Computed values

[r²SCAN + transition-state theory with r²SCAN vibrations] RhSi (space group Pnma), 0.2 at.% excess Si (remark: this method missed its lab check on diffusion in compounds; a lower path may exist): local Arrhenius slope −kB ∂ln D/∂(1/T) at 300 °C for net-transport, non-tracer D of Rh along c = 2.92 eV, lg D of Rh parallel to c at 100 °C, mass-transport diffusivity rather than tracer diffusivity, D in cm² s⁻¹ = -44.6, lg D of Rh parallel to c at 300 °C, mass-transport diffusivity rather than tracer diffusivity, D in cm² s⁻¹ = -30.8, lg D of Rh parallel to c at 400 °C, mass-transport diffusivity rather than tracer diffusivity, D in cm² s⁻¹ = -27.0, frequency factor D0 for net transport of rhodium along c, as distinct from tracer diffusion = 8e-06 cm²/s, activation volume for net-transport (non-tracer) diffusion of Rh along the c axis = 1.20 atomic volumes